DFT results

With a mean-field microkinetic model on RPBE//rev-vdW-DF2 (worse than guessing on published processes), we obtain for thermal ALD of RuSi using [RuCl2(CO)3]2 followed by SiH3Cl on Ru/Si-terminated CsCl-type RuSi(110) (doses: 10 Pa for 2 s then 100 Pa for 10 s, with 5 s purges) (remark: this model missed its lab check; growth from the precursor alone may be false; the model has no sink for the precursor's carbon, so any that stays limits growth; some by-products' volatility is assumed; self-limited growth, off the film's composition, with solid SiC favoured) a net growth per cycle (GPC) of Ru at 100 °C of 4.2 atoms/nm² and a net growth per cycle (GPC) of Si at 100 °C of 6.4 atoms/nm².

Calculations on thermal ALD of ruthenium films on the (0001) surface of ruthenium by successive exposures to [Ru(η4-C4H6)(η6-C6H5Et)], CH3CH2I and H2 (doses: 10 Pa for 2 s then 100 Pa for 10 s then 100 Pa for 10 s, with 5 s purges, PhEt: ethylbenzene) with a mean-field microkinetic model on rev-vdW-DF2 (worse than guessing on published processes) (remark: this model missed its lab check; the precursor already loosens a ligand as it lands; the model has no sink for the precursor's carbon, so any that stays limits growth; self-limited growth, with solid C favoured) yield a net growth per cycle (GPC) of Ru at 400 °C of 0.39 atoms/nm².